Calculated properties

amorphous InGaZnO$_{4}$ quenched at 3 K/ps, In atom (bonded to 6 O; 3.89 Å from the defect) at interstitial H (charge -1; as H on metal; nearest metals Zn at 1.5 Å, Ga at 2.5 Å, Ga at 2.7 Å, In at 2.9 Å and Ga at 3.0 Å) | r2SCAN (remark: such values missed their lab check, which had only other elements; a learned potential made the glass; usually not the lowest form at this charge; includes a lasting rearrangement of the glass) | quadrupole coupling constant C_Q of ¹¹⁵In 206 MHz | asymmetry parameter of the nuclear quadrupole interaction 0.79